Computed values

* CoSi(111)/Ge2As2Te5(0001) junction: r2SCAN+rVV10 (remark: this method failed a lab check: work of separation) ideal work of separation (W_sep) 1.47 J/m2
* Cu2GeTe3 in Imm2: r2SCAN+rVV10 net magnetization 0.00 μ_B/atom
* P4/mbm Hf3Si2(100) on Pm-3m Cu3Au(110): r2SCAN+rVV10 ideal work of separation (W_sep) 3.44 J/m2, shortest film–substrate distance 2.39 Å, contact potential V_c -1.05 eV
* Fm-3m ScB12(111) on P63/mmc Ru(0001): r2SCAN+rVV10 ideal work of separation (W_sep) 6.20 J/m2, shortest film–substrate distance 2.14 Å, contact potential V_c 0.995 eV